Calculated properties

crystal, space group, functional, ΔH_f [eV per atom]
tetragonal GaSbO4 (gallium antimonate), "I41md, No. 109", r²SCAN+rVV10, -1.87
tetragonal Mg5Pt6In, "P4/mmm, No. 123", GGA-PBEsol, -0.75